Computed values

- PbSnSr in C2/m: DFT-r2SCAN cell volume per atom 33.4 Å3/atom
- Ge$_{5}$PbTe$_{6}$ in P3m1: r2SCAN+rVV10, an upper bound E$_{nonpolar}$ − E$_{polar}$ 16.3 meV/atom